compound, symmetry, theory, G-modulus [GPa], modulus of elasticity [GPa]
LaTaO4, C2/c, DFT (r2SCAN), 59, 154
V3SiB6O12NI, "I-4c2, No. 120", r²SCAN+U, 91, 230